First-principles data

* Sc-Cd-Ga compound Sc₂CdGa in Fm3̄m, #225: HSE electronic density of states near the Fermi level (within about 0.2 eV) 0.520 states/eV per atom, average vF 4.369 10⁵ m/s
* La3As2Bi in P-3m1: GGA-PBEsol (remark: without LO-TO splitting) maximum zone-center phonon frequency (no LO-TO splitting) 171 1/cm
* barium copper silicide BaCu₃Si in R3m, #160: r²SCAN formation energy per atom -0.1 eV per atom
* Ta-Ni-Al-Ga compound Ta₂Ni₄Al₃Ga₃ in I4/mmm, #139, on the lattice of V2Ni4Al3Ga3: BEEF-vdW electronic density of states near the Fermi level (within about 0.4 eV) 0.423 states/eV per atom
* Hg3Zn3SeTe5 in P3m1: PET-MAD-S 1.6 (machine-learned potential) bulk elastic modulus 44 GPa
* Mo-Cu compound MoCu₂ in Fd3̄m, #227: PET-OMat-S (machine-learned potential) V/N 13 A^3/atom
* In3BN2As2 in Cm: r²SCAN V/N 18 A^3/atom
* Hf-Mn-In compound Hf₃Mn₂In in Cmmm, #65: HSE theoretical band gap Eg 0.0 eV